Simulation summary

[PBEsol] cesium lithium lanthanum chloride (P4/mmm), P4/mmm-type order, 33% pairs of dissimilar atoms: computed band gap = 2.61 eV